Simulation summary

Task: estimate the r²SCAN result for NbMnRu2 (space group P4/mmm, No. 123).
Answer: DOS near E_F (about ±0.4 eV) 0.526 states/eV per atom, spin polarization near E_F 56.77 % and largest single-site spin moment (m_max) 3.788 Bohr magnetons

Q: What does vdW-DF3-opt1 give for Bi_Sn in ordered Sn0.125Ge0.875 (space group C2/m, No. 12) (1 of 4 replaced)?
A: The DOS near E_F (about ±0.4 eV) is 0.151 states/eV per atom.

Task: estimate the N12 result for F_i⁰ in Rb2TcF6 (space group P-3m1, No. 164) (supercell of 27 atoms) (remark: doubtful: the average over energy may be far from the value at the Fermi level itself, and can even change the other way).
Answer: DOS near E_F (about ±0.4 eV) 0.796 states/eV per atom

Q: What does r2SCAN+SOC give for Bi_Sb in Ag2GeSbS4 (space group Pmn2_1, No. 31) (1 of 4 replaced)?
A: The DOS near E_F (about ±0.4 eV) is 0.132 states/eV per atom.

Q: What does LDA give for V_N⁰ in Ti6N2O (space group P-31m, No. 162) (supercell of 27 atoms)?
A: The DOS near E_F (about ±0.4 eV) is 0.767 states/eV per atom.

Task: estimate the HSE06 result for Co_V⁰ in ZrVCo4 (space group F-43m, No. 216) (supercell of 24 atoms) (remark: doubtful: the cells may be in different spin or electronic states, so their differences needn't come from the stated change).
Answer: DOS near E_F (about ±0.4 eV) 0.427 states/eV per atom, spin polarization near E_F 31.12 %, net spin magnetisation per cell 34.46 Bohr magnetons and largest single-site spin moment (m_max) 2.061 Bohr magnetons

Task: estimate the GGA-PBEsol result for a neutral C interstitial in MoZn3 (space group Pm-3m) (32-atom cell).
Answer: DOS near E_F (about ±0.4 eV) 0.374 states/eV per atom

Task: estimate the HSE06 result for ZrZn3 (space group Pm-3m).
Answer: DOS near E_F (about ±0.4 eV) 0.521 states/eV per atom